Computed values

DFT-r2SCAN run on Yb3Cu6Sn5 (Immm) finished: formation energy per atom = -0.4 eV per atom
r2SCAN+rVV10 run on Cs4Bi2O5 (Cm) finished: formation energy per atom = -1.5 eV per atom
DFT-r2SCAN run on Fr3KTe2O8 (P-3m1) finished: formation energy per atom = -1.5 eV per atom
DFT-r2SCAN run on β-hexaboron monoxide finished: formation energy per atom = -0.8 eV per atom
DFT-r2SCAN run on GaTi2V2S8 (Imm2) finished: formation energy per atom = -1.3 eV per atom
r2SCAN+rVV10 run on C14H17NO3 (P-1) finished: formation energy per atom = -0.3 eV per atom
DFT-r2SCAN run on Ba4SrPt (Cmcm) finished: formation energy per atom = -0.4 eV per atom
DFT-r2SCAN run on NiIr (R-3m) finished: formation energy per atom = 0.0 eV per atom
DFT-r2SCAN run on Y3CuSi2 (Pnma) finished: formation energy per atom = -0.7 eV per atom
DFT-r2SCAN run on HfZrCoNi (Amm2) finished: formation energy per atom = -0.4 eV per atom
r2SCAN+rVV10 run on Rb3PmEr2S6 (C2/m) finished: formation energy per atom = -2.2 eV per atom
r2SCAN+U run on FeRhF6 (P-31c) finished: formation energy per atom = -2.2 eV per atom
r2SCAN+rVV10 run on KLiSrI4 (P21/m) finished: formation energy per atom = -1.7 eV per atom
DFT-r2SCAN run on Ta3Zn3N (Fd-3m) finished: formation energy per atom = -0.5 eV per atom
DFT-r2SCAN run on V2Rh5Pt (Amm2) finished: formation energy per atom = -0.5 eV per atom
DFT-r2SCAN run on Zr2Cu4Zn5 (Fmmm) finished: formation energy per atom = -0.2 eV per atom
DFT-r2SCAN run on VNi6Al (P4/mmm) finished: formation energy per atom = -0.3 eV per atom
r2SCAN+rVV10 run on NbNiS2 (P2_1/c) finished: formation energy per atom = -0.9 eV per atom
r2SCAN+rVV10 run on DyCo(CN)6·4H2O (Cmcm) finished: formation energy per atom = -0.6 eV per atom
DFT-r2SCAN run on Y3IrPtAl2Sn2 (Amm2) finished: formation energy per atom = -0.9 eV per atom
DFT-r2SCAN run on SrLaPd2As2 (P-3m1) finished: formation energy per atom = -1.3 eV per atom
DFT-r2SCAN run on In6SnBi (P4/mmm) finished: formation energy per atom = 0.1 eV per atom
DFT-r2SCAN run on La3Mg2Pd3In (Amm2) finished: formation energy per atom = -0.7 eV per atom
DFT-r2SCAN run on Cs3GeF7 (P4/mbm) finished: formation energy per atom = -3.0 eV per atom